{"compound": "oxygen vacancy (V_O) in the vicinity of the Al2O3/Al0.25Ga0.75N(0001) interface", "system": "amorphous Al2O3 on Al0.25Ga0.75N(000-1) (N face), interface no. 2, 2.9 Å from the interface into the Al2O3, site with 3 Al nearest neighbours", "method": "HSE06 hybrid DFT", "remark": "one site in one model; shallow levels aren't counted; includes a wider rearrangement of the stack; a lower structure may be missing", "q(E_F = E_VBM), Al0.25Ga0.75N [e]": 2, "q (E_F at Al0.25Ga0.75N CBM) [e]": 0.00}